Calculated properties

PBEsol at r2SCAN's lattice gives N substituting for O complexed with Ge substituting for Ga (N_O–Ge_Ga) in β-Ga2O3 (C2/m) (defect charge 0, pair on 4-fold Ga and 4-fold O sites, point group Cs) a N–Ge bond length at the defect of 1.794 angstrom.